V_O–2H complex near the interface of a-ZrO2 on a-SiO2, 1.2 Å into the amorphous ZrO2 from interface 1
functional: TASK
remark: one site in one model; a metastable level in HSE06; the passivant doesn't stay bonded at the defect; the same calculation in HSE06 missed its lab check
+3/+2 CTL referenced to the VBM of amorphous ZrO2: 1.41 eV

O vacancy with added S near the amorphous ZrO2/amorphous Al2O3 interface, 0.1 Å into the amorphous Al2O3 from interface 1
functional: HISS
remark: one site in one model; a metastable level in HSE06; the defect moves or rebonds away from this site; includes a wider rearrangement of the stack; an unsure charge correction; the same calculation in HSE06 missed its lab check
+5/+4 CTL referenced to the VBM of amorphous ZrO2: 1.78 eV